crystal & case & theory & remark & rate coefficient for ionization by electron impact (Maxwell–Boltzmann distribution, k_BT_e = 2 eV) [m³/s] & rate coefficient for ionization by electron impact (Maxwell–Boltzmann distribution, k_BT_e = 3 eV) [m³/s] & rate coefficient for ionization by electron impact (Maxwell–Boltzmann distribution, k_BT_e = 5 eV) [m³/s] & rate coefficient for ionization by electron impact (Maxwell–Boltzmann distribution, k_BT_e = 10 eV) [m³/s] \\
\hline
gaseous SbH2(OSiMe3) & name: dihydrido(trimethylsiloxo)antimony & binary-encounter-Bethe (BEB) theory on Hartree-Fock orbitals with an ωB97M-V threshold & not checked against measurements & 4.1e-16 & 3.4e-15 & 2.3e-14 & 1.2e-13 \\
gaseous AlCl2(iPr-amd) & name: dichloro(N,N'-diisopropylacetamidinato)aluminium & binary-encounter-Bethe (BEB) theory on G0W0 levels//ωB97X-D3(BJ) & not checked against measurements & 7.4e-16 & 6.5e-15 & 4.5e-14 & 2.4e-13 \\
gaseous ZnFBr & name: bromofluorozinc & binary-encounter-Bethe (BEB) theory on G0W0 levels//ωB97X-D3(BJ) & not checked against measurements & 1.3e-16 & 1.3e-15 & 9.4e-15 & 5.1e-14 \\
gaseous Se(SiMe3) & name: (trimethylsilyl)selenium & binary-encounter-Bethe (BEB) theory on G0W0 levels//ωB97X-D3(BJ) & not checked against measurements & 6.6e-16 & 4.8e-15 & 2.9e-14 & 1.4e-13 \\
gaseous Al(PH3) & name: (phosphine)aluminium & binary-encounter-Bethe (BEB) theory on G0W0 levels//ωB97X-D3(BJ) & not checked against measurements & 3e-15 & 1.1e-14 & 3.9e-14 & 1.2e-13 \\
gaseous CoBr & name: cobalt monobromide & binary-encounter-Bethe (BEB) theory on G0W0 levels//ωB97X-D3(BJ) & not checked against measurements & 4.1e-16 & 2.7e-15 & 1.4e-14 & 6.3e-14 \\
gaseous SbHCl & name: chlorohydridoantimony & binary-encounter-Bethe (BEB) theory on G0W0 levels//ωB97X-D3(BJ) & not checked against measurements & 4.2e-16 & 3e-15 & 1.7e-14 & 7.6e-14 \\
gaseous TiMe2 & name: dimethyltitanium & binary-encounter-Bethe (BEB) theory on G0W0 levels//ωB97X-D3(BJ) & not checked against measurements & 8.6e-16 & 4.9e-15 & 2.4e-14 & 1e-13 \\
gaseous PhOMe & name: anisole & binary-encounter-Bethe (BEB) theory on G0W0 levels//ωB97X-D3(BJ) & not checked against measurements & 6.2e-16 & 4.3e-15 & 2.6e-14 & 1.3e-13 \\
gaseous Pd(CO)4 & name: tetracarbonylpalladium & binary-encounter-Bethe (BEB) theory on G0W0 levels//ωB97X-D3(BJ) & not checked against measurements & 5.3e-16 & 3.6e-15 & 2.2e-14 & 1.1e-13 \\
gaseous MnCp(CO)2(PF3) & name: dicarbonyl(cyclopentadienyl)(trifluorophosphine)manganese & binary-encounter-Bethe (BEB) theory on Hartree-Fock orbitals with an ωB97M-V threshold & not checked against measurements; its ionization threshold is unsure & 6.8e-16 & 4.3e-15 & 2.5e-14 & 1.3e-13 \\
gaseous SbCl2I & name: dichloroiodoantimony & binary-encounter-Bethe (BEB) theory on G0W0 levels//ωB97X-D3(BJ) & not checked against measurements & 5.9e-16 & 4.8e-15 & 2.9e-14 & 1.4e-13 \\
gaseous IrF3Cl & name: chlorotrifluoroiridium & binary-encounter-Bethe (BEB) theory on G0W0 levels//ωB97X-D3(BJ) & not checked against measurements & 8.5e-17 & 1e-15 & 9.2e-15 & 6.1e-14 \\
gaseous Ti(CH2Ph)Cl3 & name: (benzyl)trichlorotitanium & binary-encounter-Bethe (BEB) theory on Hartree-Fock orbitals with an ωB97M-V threshold & not checked against measurements & 6.4e-16 & 5e-15 & 3.3e-14 & 1.8e-13 \\
gaseous MoO2Cl2(NHMe2) & name: dichloro(dimethylamine)dioxomolybdenum & binary-encounter-Bethe (BEB) theory on G0W0 levels//ωB97X-D3(BJ) & not checked against measurements & 3.7e-16 & 3.6e-15 & 2.6e-14 & 1.5e-13 \\
gaseous GeH2(NH2) & name: amidodihydridogermanium & binary-encounter-Bethe (BEB) theory on G0W0 levels//ωB97X-D3(BJ) & not checked against measurements & 4.2e-16 & 2.6e-15 & 1.4e-14 & 6.2e-14 \\